Calculated properties

monoclinic PdAs$_{4}$ [P2$_{1}$/c] / r2SCAN / average Bader charge of Pd -0.08 e / average Bader charge of As 0.02 e
bischofite (MgCl$_{2}$·6H$_{2}$O) / r2SCAN+rVV10 / average Bader charge of Mg 1.79 e / average Bader charge of O -1.28 e / average Bader charge of H 0.62 e / average Bader charge of Cl -0.76 e
cubic ScCrZn$_{4}$ [F$\bar{4}$3m] / r2SCAN / average Bader charge of Sc 1.50 e / average Bader charge of Cr 0.40 e / average Bader charge of Zn -0.47 e
K3TcO5 [P3121] / r2SCAN / average Bader charge of K 0.86 e / average Bader charge of Tc 2.64 e / average Bader charge of O -1.05 e
orthorhombic VNiB$_{2}$ [Pnma] / r2SCAN / average Bader charge of V 1.35 e / average Bader charge of Ni -0.18 e / average Bader charge of B -0.59 e
rhombohedral Zr$_{2}$V$_{3}$Ni [R$\bar{3}$m] / r2SCAN / average Bader charge of Zr 1.17 e / average Bader charge of V -0.22 e / average Bader charge of Ni -1.66 e
monoclinic RaSrN$_{4}$ [C2] / r2SCAN / average Bader charge of Ra 1.44 e / average Bader charge of Sr 1.54 e / average Bader charge of N -0.75 e
rhombohedral Ce$_{6}$AmO$_{12}$ [R$\bar{3}$] / r2SCAN+U / average Bader charge of Ce 2.27 e / average Bader charge of Am 2.15 e / average Bader charge of O -1.32 e
trigonal Ca$_{2}$Pd$_{12}$As$_{7}$ [P$\bar{3}$] / r2SCAN / average Bader charge of Ca 1.44 e / average Bader charge of Pd -0.16 e / average Bader charge of As -0.14 e
Li4TlMn3Cl12 [P1] / r2SCAN+U+rVV10 / average Bader charge of Li 0.91 e / average Bader charge of Tl 0.80 e / average Bader charge of Mn 1.51 e / average Bader charge of Cl -0.75 e
hexagonal ScCoAs [P$\bar{6}$2m] / r2SCAN / average Bader charge of Sc 1.55 e / average Bader charge of Co -0.19 e / average Bader charge of As -1.35 e
orthorhombic Zr$_{8}$VSn$_{2}$ [Immm] / r2SCAN / average Bader charge of Zr 0.53 e / average Bader charge of V -0.84 e / average Bader charge of Sn -1.69 e
BaLaI4 [C2/c] / r2SCAN+rVV10 / average Bader charge of Ba 1.51 e / average Bader charge of La 1.41 e / average Bader charge of I -0.73 e
monoclinic TiTa$_{2}$Te$_{4}$ [C2/m] / r2SCAN / average Bader charge of Ti 1.30 e / average Bader charge of Ta 1.06 e / average Bader charge of Te -0.86 e
C24H34N4NiS4 [P-1] / r2SCAN+rVV10 / average Bader charge of N -1.18 e / average Bader charge of H 0.04 e / average Bader charge of Ni 0.56 e / average Bader charge of C 0.13 e / average Bader charge of S -0.09 e
YCrSi2 [Cmcm] / r2SCAN / average Bader charge of Y 1.64 e / average Bader charge of Cr 0.43 e / average Bader charge of Si -1.03 e
hexagonal Sc$_{2}$RhGa$_{3}$ [P6$_{3}$/mmc] / r2SCAN / average Bader charge of Sc 1.47 e / average Bader charge of Rh -1.48 e / average Bader charge of Ga -0.49 e
glaserite-type K$_{3}$YbV$_{2}$O$_{8}$ / r2SCAN / average Bader charge of K 0.87 e / average Bader charge of Yb 2.21 e / average Bader charge of V 2.24 e / average Bader charge of O -1.16 e
TiFeCo2 [P4/mmm] / r2SCAN / average Bader charge of Ti 1.32 e / average Bader charge of Fe 0.17 e / average Bader charge of Co -0.74 e
monoclinic Ni$_{2}$GaSe$_{3}$ [Cc] / r2SCAN / average Bader charge of Ni 0.52 e / average Bader charge of Ga 1.03 e / average Bader charge of Se -0.69 e
SrMg10Pd2 [Fmmm] / r2SCAN / average Bader charge of Sr 1.26 e / average Bader charge of Pd -3.27 e
fluorite-type CuAl$_{2}$ / r2SCAN / average Bader charge of Cu -3.08 e / average Bader charge of Al 1.54 e
rhombohedral AgAsO$_{3}$ [R$\bar{3}$] / r2SCAN / average Bader charge of Ag 0.71 e / average Bader charge of As 2.84 e / average Bader charge of O -1.18 e
hexagonal Zr$_{3}$RhIr$_{2}$Ga$_{3}$ [P$\bar{6}$2m] / r2SCAN / average Bader charge of Zr 1.70 e / average Bader charge of Rh -1.26 e / average Bader charge of Ir -1.95 e / average Bader charge of Ga 0.02 e